Simulation summary

crystal, space group, system, functional, remark, result, measured
orthorhombic Cl1 Mo3 Se7 Ta1, "Amm2, No. 38", two dopants in close proximity, r2SCAN, doubtful: it includes the strain energy of another functional's geometry, pairwise interaction energy ΔE_int (positive = repulsive) 0.240 eV, -
orthorhombic As1 F1 O1, "Pna2₁, No. 33", "Sn atom occupying an As lattice site (Sn_As), 1/8 substitution", HSE06+D3, -, calculated width of the largest electronic gap close to EF 2.852 eV; calculated occupied-unoccupied gap 1.838 eV; cell spin magnetic moment 1 μ_B; largest local magnetic moment (spin contribution) 0.439 μ_B, -
tetragonal Ba1 Cr2 O8 Pb1, "I4̄, No. 82", -, PBEsol, -, V/N 14.6 Å3/atom, -
rhombohedral Co3 Fe4(0001) surface, "R3̄m, No. 166", t_film = 17.0 Å, r2SCAN+rVV10, -, largest local magnetic moment (spin contribution) 3.271 μ_B, -
orthorhombic Ni1 Si3 Sr2, "Pmm2, No. 25", "Fe atom occupying a Ni lattice site (Fe_Ni), 1/4 substitution", PBEsol+SOC, -, N(E) within ~0.4 eV of EF 0.478 states/eV per atom; cell spin magnetic moment 2.053 μ_B; largest local magnetic moment (spin contribution) 2.077 μ_B; maximum absolute m_orb over all atomic sites 0.102 μ_B, -
Co8Si, I4/mmm, "(110) surface, 20.8 Å film", PBEsol, -, surface energy per unit area 3.14 J/m2, -
trigonal molybdenum mononitride (MoN), "P3m1, No. 156", "Co atom occupying a Mo lattice site (Co_Mo), 1/18 substitution", MACE-MPA-0 (machine-learned potential), -, substitution energy E_sub 1.04 eV, -
Hf3Ta2S5Se5, P3m1, "neutral Ta vacancy (site 1 of 2), 45-atom cell", rVV10, -, N(E) within ~0.4 eV of EF 0.269 states/eV per atom, -
orthorhombic ordered Mg₀.₅Zn₁.₅Ga, "Immm, No. 71", "In atom occupying a Mg lattice site (In_Mg), 1/6 substitution", r2SCAN+rVV10, doubtful: it includes the strain energy of another functional's geometry, substitution energy E_sub 1.03 eV, -
rhombohedral Al9 Ca1 Sr4, "R3̄m, No. 166", "neutral interstitial Ca (Caᵢ), pure-element reservoirs, 28-atom supercell", r2SCAN+D3(BJ), -, E_f 0.52 eV, -
monoclinic F3 In2(110) surface, "C2/m, No. 12", t_film = 8.2 Å, rVV10, -, calculated direct band gap 2.165 eV, -
Au3Zn13, Amm2, "neutral Zn vacancy (site 1 of 7), 32-atom cell", r2SCAN, -, mean outward relaxation of the nearest neighbours around the defect -0.032 Å; max. displacement of host atoms 0.088 Å, -
Hf3NbAl2C2, P3m1, "Ge substituting for Al (next to 6 Al, 3 Hf and 3 Nb), 1 in 8", PET-OMat-S (machine-learned potential), -, substitution energy E_sub -0.40 eV, -
KNa2CrO4, I-42m, "Rb substituting for K, 1 in 4", r2SCAN, -, N(E) within ~0.4 eV of EF 0.218 states/eV per atom; spin polarisation near the Fermi level 99.90 %; cell spin magnetic moment 4 μ_B; largest local magnetic moment (spin contribution) 0.827 μ_B, -
tetragonal cobalt distannide (CoSn₂), "I4/mcm, No. 140", "Ti atom occupying a Sn lattice site (Ti_Sn), 1/16 substitution", optB86b-vdW, doubtful: it includes the strain energy of another functional's geometry, substitution energy E_sub -0.48 eV, -
tetragonal Cu2 V3(001) surface, "I4/mmm, No. 139", t_film = 13.7 Å, BLYP, -, N(E) within ~0.2 eV of EF 0.949 states/eV per atom, -
triclinic Se4 Sn1 V1, "P1̄, No. 2", -, r2SCAN+D3(BJ), -, N(E) within ~0.4 eV of EF 0.540 states/eV per atom; spin polarisation near the Fermi level 55.15 %; largest local magnetic moment (spin contribution) 1.504 μ_B, -
orthorhombic Bi1 Nb5, "Cmmm, No. 65", -, r2SCAN, -, V/N 19.0 Å3/atom, -
cubic cesium hexabromouranate(IV) (Cs₂UBr₆), "Fm3̄m, No. 225", "Gd atom occupying a U lattice site (Gd_U), 1/4 substitution", HSE06, -, calculated occupied-unoccupied gap 0.000 eV; cell spin magnetic moment 12 μ_B; largest local magnetic moment (spin contribution) 6.982 μ_B, -
cubic Al1 Li1 Si1, "F4̄3m, No. 216", "Ge atom occupying a Si lattice site (Ge_Si), 1/16 substitution", HSEsol, -, calculated width of the largest electronic gap close to EF 0.381 eV; calculated occupied-unoccupied gap 0.381 eV, -
tetragonal Cr1 N4 Ti2 Zr1, "P4/mmm, No. 123", "neutral Zr vacancy (V_Zr), pure-element reservoirs, 32-atom supercell", HSE06, doubtful: it includes the strain energy of another functional's geometry, E_f 4.18 eV, -
tetragonal Ag1 Al2 Zr2, "P4/mbm, No. 127", "neutral Zr vacancy (V_Zr), 40 atoms per supercell", r2SCAN, -, N(E) within ~0.4 eV of EF 0.511 states/eV per atom, -
orthorhombic In3 Ir2 Ti1 Zr2(010) surface, "Amm2, No. 38", t_film = 19.3 Å, LDA, -, WF 3.70 eV, -
monoclinic Hf2 Mg1 S4(110) surface, "C2/m, No. 12", t_film = 10.2 Å, PET-OMat-S (machine-learned potential), -, surface energy per unit area 0.73 J/m2, -
trigonal Au2 Ba3 P4 Zn2, "P3̄m1, No. 164", "neutral Au vacancy (V_Au), pure-element reservoirs, 33-atom supercell", HSE06, doubtful: it includes the strain energy of another functional's geometry, E_f 0.96 eV, -
cubic Ba2 O6 Se1 Sr1, "Fm3̄m, No. 225", "As atom occupying an O lattice site (As_O), 1/24 substitution", PBEsol, -, cell spin magnetic moment 1 μ_B; largest local magnetic moment (spin contribution) 0.294 μ_B, -
orthorhombic Cd1 Mg1 Se3 Zn1(010) surface, "Imm2, No. 44", t_film = 4.2 Å, PBEsol, -, surface energy per unit area 0.35 J/m2, -
Ba1 Ga5, -, "(101̄0) thin film, thickness: approx. 8 Å", PBEsol, -, a 4.555 Å; lattice parameter b 7.243 Å; ⟨dNN⟩ 2.753 Å; thickness excluding van der Waals radii 6.369 Å, -
rhombohedral Mg4 Ni1 Rh3, "R3̄m, No. 166", "neutral Mg vacancy (V_Mg) (next to 3 Ni and 5 Rh), pure-element reservoirs, 32-atom supercell", PBEsol, -, E_f 3.32 eV, -
tetragonal Cu4 Ni1, "I4/mmm, No. 139", -, HISS, -, calculated bandgap 0.00 eV, "Cu0.8Ni0.2 (alloy): band gap = 0 eV (metallic, no gap)"
HfSnPtS6, P3m1, "Ti substituting for Sn, 1 in 4", PET-OMAD-S+D3(BJ) (machine-learned potential), doubtful: it relaxed to a cell whose proportions differ from the given one's by over 8%, substitution energy E_sub -2.20 eV, -
L12 FePd₃, -, "Y atom occupying a Pd lattice site (Y_Pd), 1/24 substitution", HSE06, "doubtful: the cells may be in different spin or electronic states, so their differences needn't come from the stated change", N(E) within ~0.4 eV of EF 0.398 states/eV per atom; spin polarisation near the Fermi level -27.87 %; cell spin magnetic moment 33.05 μ_B, -